Computed values

4H-SiC, Na_i defect, 4H host, orientation-averaged, 1×10²⁰ defects per cm³ in charge state +1, scattering by free electrons and holes omitted by HSE06 (partly with r2SCAN force constants) + T-matrix and Boltzmann transport (remark: the same calculation in r2SCAN missed its lab check on dopants that give free carriers; the defect's scattering is probably a little low; from a small supercell, whose images affect the defect strongly) → reduction in lattice thermal conductivity at 300 K 33 %, increase in inverse thermal conductivity at 300 K 1.1 m K/kW